First-principles data

At the TPSS level, Al2 S2 Te1 (I4_1md) shows a mean electron effective mass of 0.48 m_e. According to r2SCAN+rVV10, GaAlP2 (P-4m2) has a bulk modulus of 91 GPa. According to PET-OMat-S (machine-learned potential), manganese cobalt nickel boride (MnCoNi2B2) (Fmm2) has a lowest optical phonon at the zone centre (negative if imaginary) of 76.25 cm⁻¹. According to DFT (PBEsol), strontium lead tin oxide (Sr2PbSnO6) (P4/mmm) (P = 5 GPa) has a density of states within about 0.2 eV of the Fermi level of 0.158 states/eV per atom.